Simulation summary

## S2Se3TeZn6 (No. 3)
GGA-PBEsol results
CBM effective mass: 0.09 m_e

## Bi4S6Sb4SeTe5 (No. 6)
r²SCAN+rVV10 results
CBM effective mass: 0.34 m_e

## ordered Sn0.25Si0.75O2 (No. 71)
GGA-PBE results
CBM effective mass: 0.33 m_e

## SSeTe10Zn12 (No. 1)
r2SCAN meta-GGA results
CBM effective mass: 0.12 m_e

## yttrium niobate (No. 4)
GGA-PBE results
CBM effective mass: 2.04 m_e

## As4K4NiPd (No. 12)
GGA-PBE results
remark: doubtful: the gap is so narrow that the bands may be inverted
CBM effective mass: 0.27 m_e

## Sn2PtS3Se3 (Cm)
DFT-LDA results
remark: doubtful
CBM effective mass: 0.60 m_e

## quartz-type germanium oxide
RPBE results
CBM effective mass: 0.43 m_e